Computed values

Q: What does CCSD(T) with measured sublimation enthalpies and rev-vdW-DF2's formation energy of the solid give for the reaction Ni(dmap)2(g) + 3 SiH2I2(g) → NiSi(s) + 2 SiI3OCH(CH2N(CH3)2)(CH3)(g) + 3 H2(g) (dmap: 1-dimethylamino-2-propoxide)?
A: The reaction enthalpy at 298 K is -3.47 eV.

Q: What does r2SCAN-D4/SMD//B3LYP-D4 with no outer waters give for the aqueous conversion of [Sc(C6H4O2)(OH)(H2O)3] (distorted octahedral, singlet, ligand bound by 2 phenolic O) to [Sc(C6H4O2)(OH)(H2O)4] (pentagonal bipyramidal, singlet, ligand bound by 2 phenolic O) (balanced by liquid water; ligand, in any protonation state: catecholate) (remark: not checked against measurements)?
A: The Gibbs energy change under standard-state conditions at 25 °C is 10.9 kJ mol⁻¹.

Task: estimate the HSE06 on r2SCAN+rVV10 geometries result for Ce-doped polar orthorhombic ZrO2 (Pca2₁) with Ce on 12.5% of cation sites (ε = -2% (biaxial), (001) film, Zr28Ce4O64 SQS supercell, uniform P reversal, spacer and polar layers trading places).
Answer: computed E_gap (at the transition state) 4.08 eV

Q: What does r2SCAN on HSE06 geometries give for scandium incorporated on the hafnium sublattice next to a copper interstitial defect in baddeleyite-type hafnium oxide (charge +1, spin 1/2, about C1 symmetry, nucleus: Sc with 7 O at 2.05 to 2.33 Å and 1 Cu at 2.51 Å, part of the defect, 2.51 Å from the atom with the most spin) (remark: not checked against measurements)?
A: The eQV_zz/h at the ⁴⁵Sc nucleus is 11.7 MHz.

Q: What does LAK on r2SCAN geometries give for a Zn atom (bonded to 4 O; 3.93 Å from the defect) at an O vacancy holding one H (charge +1; as H on metal; the missing O was bonded to 2 In and 2 Zn; nearest metals Zn at 2.0 Å, In at 2.1 Å, Zn at 2.1 Å, In at 2.5 Å and Zn at 2.9 Å) in amorphous indium-zinc oxide (1:2 In:Zn) (remark: such values missed their lab check; a learned potential made the glass)?
A: The ⁶⁷Zn quadrupole coupling C_Q (eQV_zz/h) is 31.8 MHz.

Task: estimate the r2SCAN result for an O atom (bonded to 4 In at 2.12 to 2.23 Å) (the lower in coupling of 2 such) in amorphous In2O3 (quenched, defect-free, sample ID 7) (remark: such values missed their lab check; a learned potential made the glass).
Answer: ¹⁷O NMR quadrupolar coupling parameter C_Q -1.83 MHz and EFG tensor asymmetry 0.40

Q: What does rev-vdW-DF2 give for the band of the C-N stretch of N bonded to C and Mo (mixed with the rock of CH3 bonded to C; skeletal bend at C bonded to three C and N; the lower in wavenumber of 2 such; one mode per cell) at the reacting site after the step O-H* + Mo(NtBu)2(NMe2)2 → O-Mo(NtBu)2(NMe2)* + HNMe2 on SiO2(101) (α-cristobalite, 4.9 single silanols/nm²) (cell area 1.6 nm²) (remark: not checked against measurements; the product may have lower forms)?
A: The per-cell infrared absorption intensity for light polarized normal to the surface is 0.6 km/mol.

Task: estimate the r2SCAN result for a boron substitutional next to a bismuth substitutional in diamond-cubic germanium (0 charge state, lattice parameters fixed at experimental values) (remark: such values missed their lab check; one k-point can split like atoms by about 0.3 eV).
Answer: ΔEB(Ge 2p) relative to the perfect crystal (initial state, mean of 3 atoms 2.7 Å from the defect centre) -0.06 eV, ΔEB(Ge 2p) relative to the perfect crystal (initial state, mean of 3 atoms 3.4 Å from the defect centre) 0.17 eV, ΔEB(Ge 2p) relative to the perfect crystal (initial state, mean of 5 atoms 4.0 Å from the defect centre) 0.00 eV, ΔEB(Ge 2p) relative to the perfect crystal (initial state, mean of 3 atoms 4.8 Å from the defect centre) -0.08 eV, Ge 2p binding energy shift relative to defect-free bulk in the initial-state approximation (single atom 5.3 Å from the defect centre) 0.08 eV and Ge 2p binding energy shift relative to defect-free bulk in the initial-state approximation (single atom 5.6 Å from the defect centre) -0.08 eV